DFT results

An O atom (bonded to 2 In, 1 Ga and 1 Zn at 1.90 to 2.31 Å) in a-InGaZnO (In:Ga:Zn = 3:2:1) (non-defective cell, melt-quench realization 8) was studied in r2SCAN with semicore states (remark: such values missed their lab check; a learned potential made the glass; the sign means little, as η is near 1), where its quadrupole coupling C_Q of ¹⁷O equals -1.98 MHz.
An O atom (bonded to 1 Ga and 2 Zn; 3.33 Å from the defect) at an O vacancy holding two H (charge 0; as two H on metals; the missing O was bonded to 2 Ga and 1 Zn; nearest metals Ga at 1.8 Å, Ga at 1.9 Å, Zn at 2.4 Å, Zn at 2.6 Å and Ga at 3.4 Å) in gallium zinc oxide (amorphous, 1 Ga per 1 Zn) was studied in LAK on r2SCAN geometries (remark: such values missed their lab check; a learned potential made the glass; includes a lasting rearrangement of the glass), where its quadrupole coupling C_Q of ¹⁷O equals 4.63 MHz.